LDA predicts that a free-standing 2D crystal of In2SeS (space group P6_3mc, no. 186) (1-layer) has a calculated band gap of 1.55 eV.

PBE predicts that Al2O3 (11-20) (space group R3m, no. 160) (film thickness 10.6 Å) has a calculated band gap of 3.29 eV. When bulk Al2O3 (α (sapphire), R-3c) is measured, the band gap is 8.8 eV.

PBEsol gives TiMoSi4 (1 1 0) (space group F222, no. 22) (film thickness 8.1 Å) a calculated band gap of 0.00 eV.

PBE predicts that LiCuBi2O6 (space group R32) has a calculated band gap of 0.00 eV.

r2SCAN+D3(BJ) predicts that a free-standing 2D crystal of AlSe (space group C2/m, no. 12) (thickness of 2 layers) has a calculated band gap of 1.78 eV.

HSE06@PBE gives 4H-SiC (10-10) (film thickness: 8.0 Å, termination: H) a calculated band gap of 3.77 eV. Experimentally, bulk SiC (4H, P63mc) has a band gap of 3.3 eV (approximate).

HSE06+D3(BJ) gives a free-standing 2D crystal of BiSbSe3 (space group R3m, no. 160) (thickness of 2 layers) a calculated band gap of 0.68 eV.

r2SCAN+D3(BJ) gives rocksalt NaF (0 0 1) (film thickness 6.8 Å) a calculated band gap of 6.66 eV. When bulk NaF (Fm-3m) is measured, the band gap is 11.5 eV (approximate).

PBE gives Cu2O (space group Pn-3m, no. 224) a calculated band gap of 0.41 eV. Measurements on it find a band gap of 2.1 eV (298 K).

PBE+D3(BJ) gives the (0001) surface of alpha-Ga2O3 (space group R-3c) (9.1 Å film) a calculated band gap of 2.62 eV. In the lab, bulk Ga2O3 (α, corundum, R-3c) shows a band gap of 5.1 eV.

HSE06@PBE predicts that Ge5Si (space group Imm2, no. 44) has a calculated band gap of 0.89 eV.

BLYP gives MgZnO2 (11-20) (space group P3m1, no. 156) (film thickness 4.9 Å) a calculated band gap of 2.29 eV. As measured, Mg0.5Zn0.5O (alloy) has a band gap of 4.5 eV (film, metastable solid solution).

WC predicts that the (110) surface of rock-salt CsCl (space group Fm-3m) (12.5 Å film) has a calculated band gap of 4.63 eV. Experimentally, bulk CsCl (Pm-3m) has a band gap of 8.1 eV.

HSE06 gives GeSb2Te4 (space group R3m, no. 160) a calculated band gap of 0.43 eV.

HSE06@PBE gives Li3As (space group P6/mmm) a calculated band gap of 1.54 eV.

r2SCAN gives a free-standing 2D crystal of ScGeBiTe4 (space group R3m, no. 160) (1-layer) a calculated band gap of 1.05 eV.